crystal  case  method  remark  d(In–C) [Å]  adsorbate–substrate bond distance d(In–Si) [Å]  perpendicular height above the outermost heavy atom of the adsorbate-free substrate [Å]
2×1-reconstructed Si(100) slab with both atoms of every dimer singly H-terminated  In atom (in CH3In; bonded to C, and to 2 Si of the surface) of reacted InMe3 (split into CH3In (on Si) and 2 × CH3 (on Si)), surface coverage 0.85 nm⁻²  r²SCAN+rVV10  other products may be lower  2.16  2.56  0.3